Simulation summary

Formula	Symmetry	System	Method	Remark	Result
tetragonal MoSi2 (molybdenum disilicide)	I4/mmm	point defect Mo_i	r2SCAN + transition-state theory with r2SCAN vibrations	this method missed its lab check on diffusion in compounds; its lowest form is Mo on Si's site plus Si interstitial; a lower path may exist	lg D of the defect itself, ⊥ c, 300 °C, D in cm² s⁻¹ -12.7
orthorhombic IrSi (iridium monosilicide)	Pnma	point defect V_Ir	RPBE + transition-state theory with r2SCAN vibrations	the same calculation in r2SCAN missed its lab check on diffusion in compounds; the perfect crystal would probably distort at 0 K; a lower path may exist; the crystal distorts easily, so it may depend on the cell; an unusually small prefactor, for which the harmonic approximation is untested	base-10 logarithm of the c-axis defect diffusivity in cm²/s at 300 °C -27.8